DFT results

r²SCAN predicts that Pt3AsSe5 (P31m) has an E_f of -0.42 eV/atom.